Calculated properties

At the LDA (VWN) level, BaSr$_{3}$N$_{2}$Br$_{2}$ (Pm) (remark: doubtful: it includes the strain energy of another functional's geometry) shows a formation energy referenced to the R$\bar{3}$m phases of Sr$_{2}$NBr and Ba$_{2}$NBr of 11.25 meV atom⁻¹.